Computed values

With rev-vdW-DF2, we obtain for the band of the symmetric Si-C stretch of CH3 bonded to Si (one mode per cell) at the reacting site after the step Ge-H* + SiMe3(NMe2) → Ge-SiMe3* + HNMe2 on Ge(100)-(2×1), with one H on each dimer atom (1.3 nm² cell) (remark: the product may have lower forms) a harmonic wavenumber of 602 cm-1.
Calculations on an In atom (bonded to 5 O at 2.05 to 2.16 Å) in amorphous In-Ga-Zn oxide (In:Ga:Zn = 10:1:1) (defect-free, quenched sample 1) with HSE06 on r2SCAN geometries (remark: such values missed their lab check, which had only other elements; a learned potential made the glass) yield a quadrupole coupling C_Q of ¹¹⁵In of -216 MHz.